compound & space group & functional & remark & energy of formation [eV per atom] & observed \\
\hline
yttrium tantalum niobium oxide Y$_{2}$TaNbO$_{8}$ & P1 & LDA & doubtful: it includes the strain energy of another functional's geometry & -3.55 & - \\
yttrium scandium indium nitride YSc$_{3}$InN$_{5}$ & Imm2 & PBE & doubtful: it includes the strain energy of another functional's geometry & -1.42 & - \\
hafnium zirconium iridium silicide Hf$_{4}$Zr$_{3}$IrSi$_{8}$ & Pm & optB88-vdW & doubtful: it includes the strain energy of another functional's geometry & -0.68 & - \\
δ-Ni$_{2}$Al$_{3}$ & - & PBE & - & -0.62 & formation enthalpy -282.6 kJ/mol (δ) \\
LaYLuScO6 & R3 & SevenNet-l3i5 (machine-learned potential) & - & -3.47 & - \\
bismuth zinc cadmium sulfide Bi$_{4}$ZnCdS$_{8}$ & I$\bar{4}$ & PBE+D3(BJ) & doubtful: it includes the strain energy of another functional's geometry & -0.49 & - \\
SnAu2Ag4In5 & Cm & r2SCAN & - & -0.02 & - \\
InAl3O6 & R3 & PBE+D3 & doubtful: it includes the strain energy of another functional's geometry & -2.67 & - \\
CsErSe3S & Aem2 & MACE-MPA-0 (machine-learned potential) & not the ground state & -1.17 & - \\
PbCdF4 & R-3m & PET-MAD-S 1.6 (machine-learned potential) & - & -2.53 & - \\
titanium chromium selenide TiCrSe$_{2}$ & P$\bar{3}$m1 & PBE & doubtful: it includes the strain energy of another functional's geometry & -0.65 & - \\
CuGaSeTe & Cc & PBEsol & - & -0.35 & - \\
gallium aluminum oxide GaAlO$_{3}$ & R$\bar{3}$ & PBE & - & -2.38 & - \\
InGaPSb & Cm & PET-MAD-S 1.6 (machine-learned potential) & - & -0.23 & - \\
Ir4ZnAlB4 & C2/m & r2SCAN & - & -0.41 & - \\
Ru-Pt compound RuPt & P$\bar{6}$m2 & PBEsol & - & 0.12 & - \\